We ran r²SCAN on orthorhombic Hg₃MgSe₃Te (space group #25) and found that its mass per unit volume is 8.408 g/cm3, its average nearest-neighbor distance is 2.809 Å, its a is 4.121 Å, its b is 5.688 Å, its c-axis lattice parameter is 8.345 Å and its mean Hg-site bond distance (CN = 6) is 2.923 Å.
When hexagonal NiVSi (space group #189) is calculated with SevenNet-l3i5 (machine-learned potential) (remark: not the ground state), the formation energy is -0.6 eV per atom.
We ran MS2 on tetragonal Pt₂MnZr (space group #123) (remark: doubtful: it includes the strain energy of another functional's geometry) and found that its formation energy is -0.8 eV per atom.
We ran PBEsol on tetragonal Ni₂EuLaO₆ (space group #123) and found that its formation energy is -2.1 eV per atom.
When CrMo3C2N2 (space group P-6m2) is calculated with r²SCAN, the formation energy is -0.3 eV per atom.
When Fe2ZnSi (space group P4/mmm) is calculated with PBEsol, the lowest zone-centre optic mode frequency (negative when imaginary) is 201.9 cm⁻¹.
We ran r²SCAN on rhombohedral B₃Al₅Sb₇As (space group #160) and found that its mass per unit volume is 4.646 g/cm3, its average nearest-neighbor distance is 2.429 Å, its a is 4.077 Å, its c-axis lattice parameter is 81.54 Å and its mean B-site bond distance (CN = 4) is 2.417 Å.
We ran RS-DDH+SOC on triclinic GaAl₅Sb₅As (space group #1) and found that its calculated energy band gap is 1.2 eV.